Q: What does r²SCAN (VASP, hop ceiling: 3) give for O_ads on Ir(111) covered with one monolayer of Rh and then dosed with 720 L of O₂ at 600 K?
A: The chemisorption energy of the last oxygen atoms added is -1.19 eV and the mean E_ad of atomic oxygen is -1.80 eV.

Q: What does BEEF-vdW (VASP) give for oxygen on a monolayer of Mo on W(110), after 1000 L of O2 at 250 K?
A: The chemisorption energy of the last oxygen atoms added is -3.11 eV and the mean E_ad of atomic oxygen is -3.65 eV.